First-principles data

monoclinic CHf₅O₂Zr (space group Cm); SevenNet-0 (machine-learned potential); polycrystalline shear modulus in the Voigt-Reuss-Hill approximation: 40.92 GPa; E_Hill: 113.4 GPa; frequency of the highest optical mode at Γ in the computed cell: 506.3 cm-1; excess enthalpy over a mechanical mixture of P3̄1m Zr₆CO₂ and P3̄1m Hf₆CO₂: -10.77 meV/atom; VRH Poisson's ratio: 0.386; aggregate compressional wave velocity VP: 4.282 km s⁻¹
Co2NiAl5 (space group R-3m); EAM (force field); polycrystalline shear modulus in the Voigt-Reuss-Hill approximation: 34.55 GPa; E_Hill: 89.93 GPa; elastic constant C11: 139.8 GPa; elastic constant C12: 62.79 GPa; elastic constant C13: 48.38 GPa; elastic constant C33: 96.59 GPa
cubic CdF₆MgRb₂ (space group Fm3̄m); DFT-PBEsol; polycrystalline shear modulus in the Voigt-Reuss-Hill approximation: 33.17 GPa; E_Hill: 85.34 GPa; elastic constant C11: 121.9 GPa; elastic constant C12: 39.03 GPa; elastic constant C44: 28.58 GPa
orthorhombic Mg₂SSe₃Te₄Zn₆ (space group Fmm2); SevenNet-l3i5 (machine-learned potential); polycrystalline shear modulus in the Voigt-Reuss-Hill approximation: 19.54 GPa; E_Hill: 51.72 GPa; frequency of the highest optical mode at Γ in the computed cell: 286.9 cm-1; excess enthalpy over a mechanical mixture of Pmm2 MgZn₃Se₂Te₂ and Pmm2 MgZn₃S₂Te₂: 4.895 meV/atom; VRH Poisson's ratio: 0.324; aggregate compressional wave velocity VP: 3.999 km s⁻¹